With rev-vdW-DF2, we obtain for adsorbed CH2CHCCH on Ir(211) a shortest C–Ir bond length between adsorbate and surface of 2.05 Å, a r(C–H) within the adsorbate of 1.10 Å and a length of the longest C-C bond within the adsorbed species of 1.49 Å.